DFT results

| Compound | Symmetry | Case | Functional | Remark | Result |
|---|---|---|---|---|---|
| ZrTiNb2Mn8 | No. 156 | - | GGA-PBEsol | - | atomic volume 12.8 Å³/atom |
| Sr3GaO | Pm-3m | neutral N interstitial, 40-atom cell, from the pure elements | GGA-PBEsol | doubtful | E_form -0.54 eV |